Computed values

1. NbAs (space group I4_1md), -2.25% uniaxial strain parallel to [110]: LAK total energy per atom referenced to zero strain 9.448 meV atom⁻¹, uniaxial stress σ (positive in tension) -7.357 GPa